First-principles data

an O vacancy in a stack of monoclinic HfO2(010) between TiN(001) electrodes, 9.5 Å from the electrode's outer plane at interface 1, in the monoclinic HfO2, at a site bonded to 4 Hf, 9.4×10¹³ per cm² by r2SCAN meta-GGA (remark: one site in one model) -> charge state at the electrode's Fermi level 0.00 e, number of Bader electrons that the electrode gains from the defect 0.00, shortest distance across the vacancy, Hf-Hf 3.35 Å